Simulation summary

CdHgSe2Sn2 (space group Pmma) ((2,2) superlattice) was studied in SCAN, where its calculated band gap equals 0.00 eV.